Calculated properties

Task: estimate the r2SCAN+rVV10 result for a near-interface Si dangling bond with three C back-bonds at SiO2/4H-SiC(11-20) (0.8 Å into the 4H-SiC from interface 1, total charge 0, reaction: Si-H + H′2 → Si-H′ + HH′) (remark: one path at one site in one model; an end point may not be fully relaxed; the same calculation in HSE06 missed its lab check).
Answer: forward barrier 2.66 eV

Task: estimate the ωB97M-V//r2SCAN+rVV10 result for the reaction Zr* + 4 F* + 4 HNMe2(g) → Zr vacancy + Zr(NMe2)4(g) + 4 HF(g) at a top Zr atom (originally bonded to 6 F) on a-ZrF4 (1.39 nm² cell) (remark: r2SCAN+rVV10 missed its lab check on which materials etch; one site of one small amorphous model).
Answer: overall reaction energy per atom removed 7.90 eV

Q: What does HISS give for a Ga vacancy near the interface of SiO2 on the polar faces of Al0.25Ga0.75N (5.8 Å into the Al0.25Ga0.75N from interface 1, the metal face, (0001), of Al0.25Ga0.75N against SiO2, at a site bonded to 4 N) (remark: one site in one model; a metastable level in HSE06; a broken-symmetry spin state; the same calculation in HSE06 missed its lab check)?
A: The transition level above valence band of Al0.25Ga0.75N (+1/0) is 0.97 eV.

Q: What does r2SCAN+rVV10 give for the band of the O-H stretch of OH bonded to Hf (the 2nd highest in wavenumber of 3 such; one mode per cell) at the reacting site before the step Hf-O-H* + AlMe3 → Hf-O-AlMe2* + CH4 (earlier: HfCl4 binds at O-H and loses Cl as HCl, then H2O replaces the grafted group's Cl with OH, releasing HCl (three times)) on α-cristobalite SiO2(101) slab bearing 4.9 single silanols (≡Si-OH) per square nanometer of surface (1.6 nm² cell) (remark: not checked against measurements)?
A: The infrared intensity (per cell, field normal to the surface) is 0.3 km/mol.

Task: estimate the DFT (r2SCAN) result for an O atom (bonded to 2 Ga and 1 Zn; 3.66 Å from the defect) at an O vacancy holding one H (charge -1; as H on metal; the missing O was bonded to 3 Ga; nearest metals Ga at 1.6 Å, Ga at 2.1 Å, Ga at 2.2 Å, Zn at 3.2 Å and Ga at 3.6 Å) in amorphous Ga-Zn-O with Ga:Zn = 5:1 (remark: such values missed their lab check; a learned potential made the glass; metals trap two of the electrons).
Answer: quadrupole coupling C_Q of ¹⁷O 4.37 MHz and field-gradient asymmetry η 0.30

Task: estimate the r2SCAN molecular dynamics result for the recoil ejection of RuCl from the surface of initially bare Ru(0001), then modified (added Cl: 4.0 per nm²) (kick along the outward normal to the group fragment of 1 Ru and 1 Cl as a whole with ligands that it shared with its neighbours, which has 9 Ru-Ru and 2 Cl-Ru bonds to the surface and whose Ru lies 1.95 Å below the highest atom, 0.76 nm² cell at 0 K, one trajectory after a recoil of 9.425 eV).
Answer: kinetic energy of the fragment of 1 Ru and 1 Cl along the normal (at 15.32 fs) 8.12 eV, kinetic energy of the fragment of 1 Ru and 1 Cl along the normal (at 31.47 fs) 6.59 eV, kinetic energy of the fragment of 1 Ru and 1 Cl along the normal (at 48.91 fs) 5.25 eV, kinetic energy of the fragment of 1 Ru and 1 Cl along the normal (at 69.03 fs) 3.93 eV, kinetic energy of the fragment of 1 Ru and 1 Cl along the normal (at 88.5 fs) 2.89 eV and kinetic energy of the fragment of 1 Ru and 1 Cl along the normal (at 119.14 fs) 1.75 eV

Q: What does hybrid DFT (HSE06) give for a Ce-for-Sr substitution (Ce_{Sr}) in Aurivillius-phase SrBi2Ta2O9 [No. 36] (remark: less sure for a partly filled d or f shell; the host's gap is unsure; not checked against measurements)?
A: The transition level above valence band (+2/+1) is 1.62 eV and the transition level below conduction band (+2/+1) is 2.14 eV.

Q: What does r2SCAN-D4//ωB97X-D3(BJ) give for the protolytic elimination of CH4 from BCl(CH3)2 + HCl to form BCl2CH3 in the gas phase (remark: the same calculation in ωB97M-V missed its lab check on activation energies)?
A: The activation enthalpy at 298 K (from separated reactants, singlet path) is 83.6 kJ/mol.

Task: estimate the HISS result for an S vacancy with 2 H atoms added near the interface between amorphous HfO2 and monolayer MoS2 (1.5 Å into the monolayer MoS2 from interface 1) (remark: one site in one model; the passivant doesn't stay bonded at the defect; its depth differs with its charge; not checked against measurements).
Answer: binding energy (positive if bound) relative to 2 free H atoms (Fermi level at the VBM of monolayer MoS2) 9.39 eV

Q: What does ωB97X-D3(BJ) give for gaseous MoCl5(hmds)⁺ (doublet, rearranged, cation of: (bis(trimethylsilyl)amido)pentachloromolybdenum) (remark: the ion is at best metastable)?
A: The shortest Mo-Cl distance is 2.209 Å and the Mo-N distance is 1.790 Å.

Task: estimate the r2SCAN+rVV10 result for wz-Al0.75Sc0.25N with O impurities on 6.25% of anion lattice sites, compensated by vacancies on 2.08% of cation lattice sites ((0001) film at -2% biaxial strain, one quasi-random Al35Sc12N45O3 cell, lowest unconstrained path found for polarization reversal in 48 formula units).
Answer: volume per cation site (at the transition state) 22.27 Å³, c/a ratio (at the transition state) 1.635 and calculated band gap (at the transition state) 3.61 eV

Q: What does HSE06 on r2SCAN geometries give for an H atom (neighbours Ga at 1.60 Å (which has 4 O), Zn at 2.09 Å (4 O); nearest O at 2.38 and 2.47 Å) at interstitial H (charge -1; as H on metal; nearest metals Ga at 1.6 Å, Zn at 2.1 Å, In at 2.8 Å, Zn at 3.0 Å and Zn at 3.2 Å) in a-InGaZnO (In:Ga:Zn = 1:2:1) (remark: such values missed their lab check, which had only other elements; a learned potential made the glass; usually not the lowest form at this charge)?
A: The quadrupole coupling C_Q of ²H is 0.064 MHz and the field-gradient asymmetry η is 0.28.

Q: What does HSE06 on r2SCAN+rVV10 geometries give for Pca2₁ Hf0.5Zr0.5O2 with Zn on 3.12% and W on 3.12% of the cation sites (stress-free, one quasi-random Hf15Zr15ZnWO64 cell, uniform polarization reversal with oxygen crossing the cation planes, through Pbcm)?
A: The calculated band gap (at the transition state) is 3.75 eV.

Q: What does r2SCAN+rVV10 give for wurtzite AlN co-doped with Mg (6.25% of cation sites) and W (2.08% of cation sites) (stress-free, one quasi-random Al44Mg3WN48 cell, uniform polarization reversal through the layered hexagonal structure)?
A: The mean travel of the anions relative to the cations is 1.165 Å and the effective charge of an anion over its travel is -2.99 e.

Q: What does HISS give for an O vacancy in the interfacial region of orthorhombic HfO2(100) on amorphous SiO2 (2.1 Å into the amorphous SiO2 from interface 2, at a site bonded to 2 Si, Fermi level at the VBM of orthorhombic HfO2, against O2 molecules) (remark: one site in one model; not checked against measurements)?
A: The formation energy (charge +1) is 4.46 eV and the formation energy (charge 0) is 5.59 eV.

Q: What does LAK on r2SCAN geometries give for a Ga atom (bonded to 4 O; 2.96 Å from the defect) at interstitial H (charge -1; as a hydroxyl; nearest metals Zn at 2.5 Å, Ga at 2.5 Å, Zn at 2.6 Å, Ga at 2.7 Å and Zn at 2.8 Å) in amorphous Ga-Zn-O with Ga:Zn = 1:2 (remark: such values missed their lab check; a learned potential made the glass; it may ionize in a larger cell; metals trap two of the electrons, and in HSE06 such forms are almost never as stable as charge +1)?
A: The quadrupole coupling C_Q of ⁷¹Ga is 7.4 MHz.

Q: What does hybrid DFT (HSE06) give for interstitial Si (Si_{i}) in β-SiC (net spin 0 μB at charge +4 and 1 μB at charge +3) (remark: depends on the cell's size; from an extrapolated curve; such barriers missed their lab check, and real ones can be far lower)?
A: The classical capture barrier from the configuration-coordinate curves (electron capture at charge +4) is 0.92 eV.

Task: estimate the r2SCAN ΔSCF on r2SCAN+rVV10 geometries result for a C atom (bonded to O and 2 C; one of 2 alike) of intact adsorbed 2,2,6,6-tetramethyl-3,5-heptanedione (enol) on hydroxylated monoclinic HfO2(-111), with 2.3 terminal OH and 2.3 bridging OH per nm² (coverage 0.57 per nm²) (remark: not checked against measurements; at best metastable, as a reacted form is lower).
Answer: initial-state part of the C 1s shift (relative to C bonded to O and 2 C in gaseous Hthd, a mean over 2 such atoms) 1.40 eV

Q: What does r2SCAN+rVV10 give for polar orthorhombic ZrO2 (space group Pca2_1) with 3.12% of the cations replaced by Al and 1.56% of the anions replaced by Cl (stress-free, one quasi-random Zr31AlO63Cl cell, uniform polarization reversal with oxygen crossing the cation planes, through Pbcm) (remark: not checked against measurements)?
A: The switching barrier is 125.2 meV per formula unit, the energy of the reversed state relative to the start, with the dopants left in place is 0.1 meV per formula unit and the spontaneous polarization (half the charge switched along c) is 69.6 μC/cm².

Task: estimate the hybrid DFT (HSE06) result for a defect pair of an Al-for-Si substitution and a P-for-Si substitution (Al_{Si}–P_{Si}) in tetragonal ZrSiO4 [No. 141] (charge +1, spin 1/2, about Cs symmetry, nucleus: Zr with 8 O at 2.07 to 2.30 Å, 2.23 Å from the atom with the most spin) (remark: the isotropic part lacks core polarization).
Answer: axial ⁹¹Zr hyperfine coupling b (A∥ = a + 2b) 0.60 MHz

Q: What does DFT (r2SCAN) give for an O atom (bonded to 1 In, 1 Ga and 2 Zn; 2.68 Å from the defect) at an O vacancy holding one H (charge -1; as H on metal; the missing O was bonded to 2 In and 2 Zn; nearest metals Zn at 1.8 Å, In at 1.9 Å, In at 1.9 Å, Zn at 2.5 Å and Zn at 3.1 Å) in a-InGaZnO (In:Ga:Zn = 5:1:6) (remark: not checked against measurements; a learned potential made the glass; the structure isn't a minimum in HSE06; metals trap two of the electrons, and in HSE06 such forms are almost never as stable as charge +1; without the cell's charged background, about 0.2 eV higher per unit of positive charge; with the core hole its sign may differ)?
A: The initial-state O 1s binding-energy shift (relative to its element's mean in the defect-free film) is 0.71 eV and the initial-state O 1s binding-energy shift (relative to the same atom without the defect) is 0.33 eV.

Task: estimate the ωB97M-V/SMD//B3LYP-D4 result for the aqueous oxidation of the Si-Si bond of SiH2-SiH2 in the ring SiH2(SiH2)4 (a cluster model of amorphous silicon) by peracetic acid (3 further explicit waters, etchant at 1 mol/L, an alternative to the lowest path found, one-step oxidation) (remark: this method missed its lab check).
Answer: Gibbs energy barrier at 25 °C (largest rise from the reactants or any minimum reached first) 109.6 kJ/mol

Task: estimate the r2SCAN ΔSCF result for a defect pair of an O monovacancy and H at an interstitial site (V_{O}–H_{i}) in rhombohedral LaAlO3 [No. 167] (charge +1, atom: Al with 5 O at 1.83 to 1.88 Å, 2.0 Å from the defect) (remark: such values missed their lab check, which had only other elements; the H fills the vacancy).
Answer: core-level Al 2p binding-energy shift (relative to the perfect crystal) 0.16 eV, initial-state part of the Al 2p shift (relative to the perfect crystal) 0.25 eV and final-state (screening) part of the Al 2p shift (relative to the perfect crystal) -0.09 eV

Q: What does rev-vdW-DF2 give for hfac adsorbed on Ir(100) (hfac: hexafluoroacetylacetonate)?
A: The net Bader charge on the adsorbate is -1.02 e, the work function change on adsorption (one adsorbate per 1.86 nm²) is 0.20 eV and the highest harmonic wavenumber of the adsorbate is 3085 cm-1.